| compound | space group | case | functional | remark | result |
|---|---|---|---|---|---|
| V3C | Pnma | (010) slab, 9.8 Å slab | DFT (LDA) | - | density of states within about 0.2 eV of the Fermi level 1.065 states/eV per atom |
| Fe2CoPd3Ni2 | R3m | - | MACE-MPA-0 (machine-learned potential) | - | elastic constant C44 61.76 GPa; Poisson's ratio (Hill average) 0.328 |
| In5AlAs6 | P31m | neutral In vacancy (site 1 of 2), 36-atom host supercell, chemical potentials taken from the elemental phases | DFT (PBEsol) | doubtful | formation energy 3.18 eV |
| Hf2MnCo3 | P63/mmc | Zr substituting for Hf, 1 in 12 | DFT (r2SCAN) | not the ground state | lattice constant a 4.989 Å; lattice constant c 7.838 Å; mean distance from the doped site to its 16 nearest neighbours 2.927 Å; change in volume per atom 0.240 % |